With r2SCAN, we obtain for a (100)-oriented surface of τ-manganese aluminum (space group P4/mmm, no. 123) (outermost layer a half-occupied layer of Mn, subsurface Al) an outer atoms move out from slab middle (Mn) of -0.07 Å.
With r2SCAN, we obtain for a (11-20)-oriented surface of ordered AgGa<sub>0.5</sub>Al<sub>0.5</sub>O<sub>2</sub> (space group P-3m1, no. 164) (outermost layer Ag<sub>2</sub>GaAlO<sub>4</sub>, subsurface Ag<sub>2</sub>GaAlO<sub>4</sub>) an outer atoms move out from slab middle (Ag) of 0.07 Å, an outer atoms move out from slab middle (Ga) of -0.09 Å and an outer atoms move out from slab middle (Al) of -0.37 Å.
Calculations on a (001)-oriented surface of SRO (space group P2<sub>1</sub>/m, no. 11) (outermost layer O, subsurface Sr) with r2SCAN yield an outer atoms move out from slab middle (O) of -0.11 Å.
Calculations on a (001)-oriented surface of In(SeO<sub>3</sub>)(OH) (space group P-1, no. 2) (outermost layer 2 O, subsurface Se) with r2SCAN yield an outer atoms move out from slab middle (O) of -0.02 Å.
With r2SCAN, we obtain for a (001)-oriented surface of Ta<sub>2</sub>Ru (space group I4/mmm, no. 139) (outermost layer a half-occupied layer of Ru, subsurface Ta) an outer atoms move out from slab middle (Ru) of -0.29 Å.
With r2SCAN, we obtain for a (101)-oriented surface of Ba<sub>4</sub>GaO (space group P2<sub>1</sub>/m, no. 11) (outermost layer Ba, subsurface Ba and Ga) an outer atoms move out from slab middle (Ba) of 0.10 Å.
With r2SCAN, we obtain for a (20-1)-oriented surface of monoclinic yttrium oxide (outermost layer O, subsurface O and 2 Y) an outer atoms move out from slab middle (O) of -0.09 Å.
With r2SCAN, we obtain for a (001)-oriented surface of ScCo<sub>6</sub>Al<sub>5</sub> (space group Cmmm, no. 65) (outermost layer a half-occupied layer of ScAl<sub>2</sub>, subsurface 3 Co) an outer atoms move out from slab middle (Sc) of 0.06 Å and an outer atoms move out from slab middle (Al) of -0.19 Å.
Calculations on a (103)-oriented surface of Ca<sub>3</sub>Ga<sub>4</sub> (space group Immm, no. 71) (outermost layer Ca, subsurface Ga) with r2SCAN yield an outer atoms move out from slab middle (Ca) of -0.20 Å.
With r2SCAN, we obtain for a (011)-oriented surface of ScGa<sub>2</sub> (space group Imma, no. 74) (outermost layer ScGa, subsurface Ga) an outer atoms move out from slab middle (Ga) of 0.07 Å and an outer atoms move out from slab middle (Sc) of -0.20 Å.
With r2SCAN, we obtain for a (001)-oriented surface of thoreaulite (SnTa<sub>2</sub>O<sub>6</sub>) (outermost layer O, subsurface O and O) an outer atoms move out from slab middle (O) of -0.14 Å.
With r2SCAN, we obtain for the (0001) surface of HfRh4Al3 (space group R-3m) (ending in half a plane of Hf over Rh) an outer atoms move out from slab middle (Hf) of -0.20 Å.